Task: estimate the r2SCAN+rVV10 result for orthorhombic BaGa2Se4 in Cccm (at 600 K).
Answer: median free path (heat carriers) 13 nm, median speed (heat carriers) 1.7 km/s and median lifetime (heat carriers) 7.3 ps

Q: What does r2SCAN+rVV10 give for monoclinic PdSiS3 in C2/m (at 600 K)?
A: The median free path (heat carriers) is 27 nm, the median speed (heat carriers) is 3.0 km/s and the median lifetime (heat carriers) is 8.0 ps.

Q: What does r2SCAN+rVV10 give for beta-GeS2 in P2_1/c (at 300 K)?
A: The median free path (heat carriers) is 17 nm, the median speed (heat carriers) is 1.5 km/s and the median lifetime (heat carriers) is 12 ps.

Task: estimate the r2SCAN+rVV10 result for tetragonal CsNaSe in P4/nmm (at 300 K).
Answer: median free path (heat carriers) 21 nm, median speed (heat carriers) 1.5 km/s and median lifetime (heat carriers) 11 ps